Computed values

Formula & Case & Functional & Remark & Zn 1s BE shift (initial state only) vs. mean Zn BE of the defect-free film [eV] & Zn 1s BE shift (initial state only, same atom, defective minus pristine) [eV] \\
\hline
amorphous InGaZnO4 of low density (5.24 g/cm³) & Zn atom (bonded to 4 O; 3.43 Å from the defect) at an O vacancy holding two H (charge 0; as two H on metals; the missing O was bonded to 2 Ga and 1 Zn; nearest metals Ga at 1.7 Å, Ga at 1.9 Å, Zn at 3.4 Å, In at 3.9 Å and Ga at 4.1 Å) & r2SCAN & not checked against measurements; a learned potential made the glass; with the core hole its sign may differ & 0.04 & 0.12 \\
amorphous Ga-Zn oxide (Ga:Zn = 1:5) & Zn atom (neighbours O at 1.87, 1.94, 2.00 and 2.07 Å; nearest metal Zn at 3.02 Å; 2.45 Å from the defect) at interstitial H (charge +1; as a hydroxyl; nearest metals Zn at 2.3 Å, Zn at 2.4 Å, Zn at 2.5 Å, Zn at 2.7 Å and Zn at 3.0 Å) & r2SCAN & not checked against measurements; a learned potential made the glass; without the cell's charged background, about 0.2 eV higher per unit of positive charge; with the core hole its sign may differ & -0.14 & 0.39 \\